First-principles data

Calculations on interstitial H in YIn3S6 (P21/m) with HSE06 yield a (+/0) donor level above the valence band of 1.98 eV and a (+/0) donor level below the conduction band of 0.00 eV.

Calculations on N vacancy in orthorhombic ZnSiN2 (Pna21) (site 4a at 0.11 0.15 0.41) with HSE06 (remark: further charges may be stable) yield a (-/2-) double acceptor level above the valence band of 4.70 eV and a (-/2-) double acceptor level below the conduction band of 0.13 eV.

With HSE06, we obtain for a Be vacancy defect in AsBePSn (I212121) a (2+/+) double donor level above the valence band of 0.30 eV, a (2+/+) double donor level below the conduction band of 1.08 eV, a (-/2-) double acceptor level above the valence band of 0.60 eV and a (-/2-) double acceptor level below the conduction band of 0.78 eV.

Calculations on Li at the Zn position in Se4TeZn5 (I-4m2) (Wyckoff 4e, x = 0, y = 0, z = 0.4) with r²SCAN with HSE06 band edges yield a (0/-) acceptor level above the valence band of 0.09 eV and a (0/-) acceptor level below the conduction band of 1.98 eV.

Calculations on O at the Sb position in Ir3MgSb3Ta2 (Cc) (4a site at (0.27, 0.42, 0.75)) with r²SCAN with HSE06 band edges (remark: further charges may be stable) yield a (0/-) acceptor level above the valence band of 0.18 eV, a (0/-) acceptor level below the conduction band of 1.34 eV, a (-/3-) transition level above the valence band of 0.71 eV and a (-/3-) transition level below the conduction band of 0.81 eV.

Calculations on a H interstitial in wurtzite BP with r²SCAN with HSE06 band edges (remark: further charges may be stable) yield a (+/-) transition level above the valence band of 0.75 eV and a (+/-) transition level below the conduction band of 0.96 eV.

Calculations on N on O's site in Sr2CaMoO6 (P21/c) (site 4e at 0.36 0.23 0.05) with DD-RSH-CAM (remark: further charges may be stable) yield a (3+/2+) triple donor level above the valence band of 1.98 eV, a (3+/2+) triple donor level below the conduction band of 2.99 eV, a (2+/-) transition level above the valence band of 3.03 eV and a (2+/-) transition level below the conduction band of 1.94 eV.

Calculations on an In vacancy defect in CuInSe3Zr (Cmcm) with r²SCAN with HSE06 band edges yield a (0/-) acceptor level above the valence band of 0.00 eV and a (0/-) acceptor level below the conduction band of 0.79 eV.

With HSE06, we obtain for N at the O position in wolframite InNbO4 (Wyckoff site 4g, x = 0.29, y = 0.4, z = 0.06) a (3+/2+) triple donor level above the valence band of 1.36 eV, a (3+/2+) triple donor level below the conduction band of 3.52 eV, a (0/-) acceptor level above the valence band of 2.10 eV and a (0/-) acceptor level below the conduction band of 2.77 eV.

With HSE06, we obtain for Zr at the Sc position in SSc2Se2 (C2/m) (Wyckoff site 4g, x = 0, y = 0.34, z = 0) a (+/0) donor level above the valence band of 1.52 eV and a (+/0) donor level below the conduction band of 0.01 eV.

Calculations on an Al-on-P antisite in Al2Ca3P4 (C2/c) (8f (0.11, 0.33, 0.48)) with DD-RSH-CAM (remark: further charges may be stable) yield a (4+/3+) transition level above the valence band of 0.30 eV, a (4+/3+) transition level below the conduction band of 1.82 eV, a (3+/2+) triple donor level above the valence band of 0.54 eV, a (3+/2+) triple donor level below the conduction band of 1.58 eV, a (2+/+) double donor level above the valence band of 0.59 eV and a (2+/+) double donor level below the conduction band of 1.54 eV.

Calculations on a Sr vacancy defect in MgSb2Sr2 (Cmc21) (4a site at (0, 0.03, 0)) with HSE06 (remark: further charges may be stable) yield a (2+/-) transition level above the valence band of 0.07 eV, a (2+/-) transition level below the conduction band of 1.30 eV, a (-/2-) double acceptor level above the valence band of 0.18 eV and a (-/2-) double acceptor level below the conduction band of 1.18 eV.

Calculations on F at the S position in PS4Sb (P-1) (Wyck. 2i, x/a = 0.24, y/b = 0.63, z/c = 0.66) with DD-RSH-CAM yield a (+/-) transition level above the valence band of 2.07 eV and a (+/-) transition level below the conduction band of 1.15 eV.

With HSE06, we obtain for N at the O position in t-LaNbO4 (remark: further charges may be stable) a (3+/2+) triple donor level above the valence band of 1.55 eV, a (3+/2+) triple donor level below the conduction band of 4.23 eV, a (2+/+) double donor level above the valence band of 2.00 eV, a (2+/+) double donor level below the conduction band of 3.78 eV, a (+/-) transition level above the valence band of 2.11 eV and a (+/-) transition level below the conduction band of 3.67 eV.

Calculations on Sb at the Sn position in O8Sn3Ti (Immm) (crystallographic site 2b, atomic coordinates (0, 0.5, 0.5)) with r²SCAN with HSE06 band edges (remark: further charges may be stable) yield a (+/0) donor level above the valence band of 3.02 eV and a (+/0) donor level below the conduction band of 0.74 eV.

With HSE06, we obtain for Li at the Mg position in MgN2Zr (I41/amd) a (0/-) acceptor level above the valence band of 0.00 eV and a (0/-) acceptor level below the conduction band of 1.60 eV.